amorphous In-Ga-Zn-O (In:Ga:Zn = 2:3:1), O atom (bonded to 3 Ga at 1.82 to 1.96 Å), quenched sample no. 5, free of defects / LAK on r²SCAN geometries (remark: such values missed their lab check; a learned potential made the glass) / ¹⁷O quadrupolar coupling constant C_Q: 3.96 MHz
SiH2I2 adsorbed on a free monolayer of WS2, coverage 0.72 per nm², intact / r²SCAN+rVV10 / closest nonbonded contact between adsorbate I and surface S: 3.92 Å / maximum change in Si–H bond length upon adsorption: 0.003 Å / maximum change in I–Si bond length upon adsorption: 0.002 Å
(101) surface of α-cristobalite SiO₂ with 4.9 Q³ silanols/nm², band of the Si-O stretch of OH bonded to Si (mixed with the bend of OH bonded to Si; motion of the slab's own bonds; the higher in wavenumber of 2 such; 2 modes per cell) at the reacting site after the step Hf-O-H* + SiMe3(NMe2) → Hf-O-SiMe3* + HNMe2 (earlier: HfCl4 binds at O-H and loses Cl as HCl, then H2O replaces the grafted group's Cl with OH, releasing HCl (three times)), 1.6 nm² supercell / DFT (PBEsol) (remark: not checked against measurements; another conformer than in r2SCAN+rVV10; a dipole slope is far from the other methods'; the product may have lower forms) / out-of-plane IR intensity per cell: 27 km/mol
Si(001)/SiO₂ interface, model 3, Si dangling bond (backed by three Si, a centre of the Pb family) with added O near the interface, distance from interface 1 into the Si: 0.9 Å / r2SCAN meta-GGA (remark: one site in one model; the site was built around H, so may be tight; a lower structure may be missing; the passivant also bonds to other atoms; includes a wider rearrangement of the stack; its rebonding leaves an atom further out short of a bond; not checked against measurements) / detachment energy of oxygen as a free atom, with the charge state staying at 0: 7.70 eV / detachment energy of oxygen as a free atom, with the charge state staying at -1: 7.37 eV / binding energy E_b with respect to a free O atom (E_F at Si mid-gap, E_b > 0 if bound): 7.70 eV / oxygen binding energy referenced to the free atom for a Fermi level at the silicon conduction band edge (positive when bound): 7.54 eV
aqueous conversion of [Sc(C3H3O4)(H2O)5]²⁺ (pentagonal bipyramidal, singlet, ligand bound by 2 carboxyl O, protonated at carboxyl O) to [Sc(C3H3O4)(H2O)4]²⁺ (octahedral, singlet, ligand bound by 2 carboxyl O, protonated at carboxyl O), balanced by liquid water; ligand, in any protonation state: malonate / ωB97M-V/SMD//B3LYP-D4 with no outer waters (remark: not checked against measurements) / ΔG°(25 °C): 8.9 kJ mol⁻¹
tetragonal (P42/nmc) Hf0.5Zr0.5O2 with Ga on 6.25% of the cation sites and P on 6.25% of the cation sites, stress-free, one quasi-random Hf14Zr14Ga2P2O64 cell / HSE06 on r²SCAN+rVV10 geometries (remark: not checked against measurements; the tetragonal cell is distorted, and is tetragonal only on average) / calculated band gap E_g (counting any defect levels): 5.79 eV
single Pd adatom on a bare TiO₂ anatase (101) slab / r²SCAN+rVV10 (remark: this method missed its lab check on barriers) / lowest hopping diffusion barrier: 0.342 eV / adatom migration barrier for hopping in the second most favorable direction: 0.435 eV
initially bare Si(100), with buckled dimers (p(2×2)), after adsorbing 3.4 N per nm², 1.18 nm² cell / r²SCAN+rVV10 (remark: a rebuilt layer, which a real surface needn't reach; this method missed its lab check on level shifts) / shift of the vacuum level from the unmodified surface, relative to the potential deep in the slab: -0.16 eV
BeO (space group P63mc), cleavage on the (0001) plane, wurtzite structure, cut between atomic planes 1.65 Å apart, with Be outermost on one side and O on the other / r2SCAN meta-GGA (remark: on a k-mesh that may miss the band edges) / calculated band gap at a rigid opening of 0.15 Å: 8.06 eV / calculated band gap at a rigid opening of 0.3 Å: 7.18 eV / calculated band gap at a rigid opening of 0.45 Å: 6.14 eV / calculated band gap at a rigid opening of 0.6 Å: 5.05 eV / calculated band gap at a rigid opening of 0.8 Å: 3.66 eV / calculated band gap at a rigid opening of 1.05 Å: 2.18 eV
rutile stannic oxide, Cr_Sn center, overall spin moment 2 μB when the defect charge is 0, 3 μB when it is -1 / HISS (remark: this method missed its lab check) / (1−/0) acceptor level above the valence band: 1.76 eV / (1−/0) acceptor level below the conduction band: 2.29 eV
CdTe:In (F-43m, N_In = 9.0×10²⁰ cm⁻³, 6.25% of Cd sites), periodically arranged neutral impurities, cell dimensions from r2SCAN+rVV10 for the undoped crystal, no spin-orbit interaction / r2SCAN meta-GGA (remark: not checked against measurements; its carriers are neither clearly free nor bound) / mean energy of the minority-spin In s level in the conduction band (above the valence band edge): 1.89 eV / bottom of the minority-spin In s level in the conduction band (above the valence band edge): 1.70 eV / top of the minority-spin In s level in the conduction band (above the valence band edge): 1.97 eV / filling of the minority-spin In s level in the conduction band: 2 % / share on In of the minority-spin In s level in the conduction band: 34 %
the aqueous cleavage of the Si-C bond of Si(OH)3-CF3 (a cluster model of a low-k film, as made or after a plasma) by F⁻, 3 further explicit waters, etchant at 1 mol/L, associative path / PBE0-D3(BJ)/SMD//B3LYP-D4 (remark: this method missed its lab check) / free energy of the pre-reaction complex with respect to the isolated reactants at 25 °C: -1.5 kJ mol⁻¹ / first transition-state free energy referenced to the reactants at infinite separation (silicon–fluorine bond formation, 25 °C): 19.8 kJ mol⁻¹ / ΔG(INT) vs. separated reactants (adduct, 25 °C): -13.8 kJ mol⁻¹ / Gibbs energy of the Si–C cleavage/H-transfer transition state (TS2) at 25 °C measured from the reactants at infinite separation: 56.3 kJ mol⁻¹ / Gibbs free energy of the product complex relative to the separated reactants at 25 °C: -86.2 kJ mol⁻¹